* Be2Zn4S2TeSe3 (C2): PET-MAD-S 1.6 (machine-learned potential) B0 67 GPa